Computed values

Calculations on FeSi-type cobalt monosilicide with r²SCAN yield a width of the hyperbolic range of photon energy of 0.00 eV, a chroma C* of 3, a lightness L* of 72, a redness a* of -3, a yellowness b* of 1 and a share of sunlight that a flat surface absorbs of 54 %.
Calculations on Bi₇Rh₁₂Sr₂ in P-6 with r²SCAN yield a width of the hyperbolic range of photon energy of 0.00 eV, a chroma C* of 6, a lightness L* of 78, a redness a* of 0.00, a yellowness b* of 6 and a least plasma energy over polarisations of 1.36 eV.
Calculations on Cd₉La₁₁Ru₄ in Cmmm with r²SCAN yield a width of the hyperbolic range of photon energy of 0.00 eV, a chroma C* of 4, a lightness L* of 80, a redness a* of -1, a yellowness b* of 4 and a least plasma energy over polarisations of 1.69 eV.
With r²SCAN, we obtain for Hf₃InN in Pm-3m a width of the hyperbolic range of photon energy of 0.00 eV, a chroma C* of 16, a lightness L* of 71.5, a redness a* of 1, a yellowness b* of -16 and a least plasma energy over polarisations of 2.42 eV.
With r²SCAN, we obtain for Pt₆TiZr in P6₃/mmc a width of the hyperbolic range of photon energy of 0.00 eV, a chroma C* of 2, a lightness L* of 81.7, a redness a* of -1, a yellowness b* of -2 and a least plasma energy over polarisations of 1.39 eV.
Calculations on L10-ordered GaMn with r²SCAN yield a width of the hyperbolic range of photon energy of 0.00 eV, a chroma C* of 2, a lightness L* of 74, a redness a* of 2, a yellowness b* of 0.0 and a least plasma energy over polarisations of 3.20 eV.
Calculations on PdPrSb in P6₃/mmc with r²SCAN yield a width of the hyperbolic range of photon energy of 0.10 eV, a chroma C* of 10, a lightness L* of 72.7, a redness a* of 5, a yellowness b* of 8 and a least plasma energy over polarisations of 1.19 eV.
Calculations on HfSb₂Sr in R-3m with r2SCAN+rVV10 yield a width of the hyperbolic range of photon energy of 0.00 eV, a chroma C* of 13, a lightness L* of 66, a redness a* of 12, a yellowness b* of 4 and a least plasma energy over polarisations of 1.93 eV.
With r²SCAN, we obtain for Au₂La₂Pd₁₅ in R-3m a width of the hyperbolic range of photon energy of 0.00 eV, a chroma C* of 1, a lightness L* of 79, a redness a* of 0.00, a yellowness b* of 1 and a least plasma energy over polarisations of 2.73 eV.
With r2SCAN+rVV10, we obtain for La₄O₂Si in R-3m a width of the hyperbolic range of photon energy of 0.00 eV, a chroma C* of 18, a lightness L* of 76.3, a redness a* of -2, a yellowness b* of 18 and a least plasma energy over polarisations of 1.86 eV.
With r²SCAN, we obtain for Ti3SiN2 in P63/mmc a width of the hyperbolic range of photon energy of 0.00 eV, a chroma C* of 9, a lightness L* of 83, a redness a* of 1, a yellowness b* of 9 and a least plasma energy over polarisations of 3.05 eV.
Calculations on Sc3Se4 in R3m with r²SCAN yield a width of the hyperbolic range of photon energy of 0.41 eV, a chroma C* of 6, a lightness L* of 60, a redness a* of 1, a yellowness b* of -6 and a least plasma energy over polarisations of 0.19 eV.